formula & space group & theory & result \\
\hline
Au5Zn2 & C2/c & r²SCAN & elastic constant C$_{11}$ 163 GPa; elastic constant C$_{12}$ 113 GPa; elastic constant C$_{13}$ 118 GPa; elastic constant C$_{22}$ 149 GPa; elastic constant C$_{23}$ 110 GPa; elastic constant C$_{33}$ 169 GPa \\
MgAl(HPO$_{4}$)(PO$_{4}$)·2H$_{2}$O & P2$_{1}$ & r²SCAN & elastic constant C$_{44}$ 36.7 GPa; elastic constant C$_{55}$ 31.3 GPa; elastic constant C$_{66}$ 33.2 GPa; elastic constant C$_{15}$ -9.2 GPa; elastic constant C$_{25}$ -2.4 GPa; elastic constant C$_{35}$ -12.0 GPa \\
Fe$_{2}$O(BO$_{3}$) warwickite & P2$_{1}$/c & r2SCAN+U & elastic constant C$_{44}$ 75.3 GPa; elastic constant C$_{55}$ 38.1 GPa; elastic constant C$_{66}$ 40.9 GPa; elastic constant C$_{15}$ 2.9 GPa; elastic constant C$_{25}$ 4.9 GPa; elastic constant C$_{35}$ -6.4 GPa \\
Ni2CuZn & P4/mmm & r²SCAN & elastic constant C$_{11}$ 237 GPa; elastic constant C$_{12}$ 139 GPa; elastic constant C$_{13}$ 170 GPa; elastic constant C$_{33}$ 207 GPa; elastic constant C$_{44}$ 117 GPa; elastic constant C$_{66}$ 98.6 GPa \\
Bi$_{3}$In$_{5}$S$_{12}$ & C2/m & r²SCAN & elastic constant C$_{11}$ 60.9 GPa; elastic constant C$_{12}$ 24.5 GPa; elastic constant C$_{13}$ 29.3 GPa; elastic constant C$_{22}$ 107 GPa; elastic constant C$_{23}$ 34.7 GPa; elastic constant C$_{33}$ 82.0 GPa \\
Li$_{4}$Ba$_{3}$Bi$_{4}$ & Immm & r2SCAN+rVV10 & elastic constant C$_{11}$ 66.8 GPa; elastic constant C$_{12}$ 23.9 GPa; elastic constant C$_{13}$ 15.9 GPa; elastic constant C$_{22}$ 51.7 GPa; elastic constant C$_{23}$ 9.0 GPa; elastic constant C$_{33}$ 70.5 GPa \\
Gd-123 (Ba$_{2}$GdCu$_{3}$O$_{7}$) & - & r²SCAN & elastic constant C$_{44}$ 59.0 GPa; elastic constant C$_{55}$ 47.9 GPa; elastic constant C$_{66}$ 93.2 GPa \\
SrAuGa$_{2}$Ge & Imm2 & r²SCAN & elastic constant C$_{44}$ 14.3 GPa; elastic constant C$_{55}$ 28.9 GPa; elastic constant C$_{66}$ 30.0 GPa \\